DFT results

The reaction Zr(NMe2)4 → Zr(NMe2)3* + NMe2* (Zr(NMe2)4 = tetrakis(dimethylamido)zirconium) at a full inhibitor layer of (dimethylamino)trimethylsilane (bound by SiMe3(NMe2) → SiC5H14N* + ½ H2; 2.0 per nm²) on bare W(110) slab (1.48 nm² cell, gas at 10 Pa) was studied in transition-state theory on optB88-vdW//r2SCAN+rVV10 (remark: not checked against measurements; other bonds change too; the inhibitors move aside, over an unknown barrier; with estimated vibrations), where its log10(k/s⁻¹) from the adsorbed state at 250 °C equals -7.1.
A S–vacancy defect pair (SO–VO) in low quartz (silica) (net spin 1 μB at charge -1 and 0 μB at charge -2, in a metastable form at charge -1) was studied in r2SCAN meta-GGA (remark: the same atoms are lower as another defect; it has rearranged away from the named sites; one vibration describes it poorly; such values missed their lab check), where its Huang–Rhys factor in charge state -1, starting from the geometry of charge state -2 equals 110, its effective phonon energy ħΩ in charge state -1, along the -1/-2 configuration coordinate equals 23 meV, its effective phonon energy ħΩ in charge state -2, along the -1/-2 configuration coordinate equals 25 meV and its spectral width of the emission at T = 0 K (h⁺ capture, initial q = -2) equals 0.54 eV.